Computed values

With B2GP-PLYP-D3(BJ)//ωB97X-D3(BJ), we obtain for gaseous IrO(OH) (name: hydroxooxoiridium) (remark: not checked against measurements) an adiabatic ionization energy of 9.68 eV, a vertical electron affinity (VEA) of 1.13 eV, an adiabatic electron affinity (AEA) of 1.80 eV and a VDE of the anion of 2.59 eV.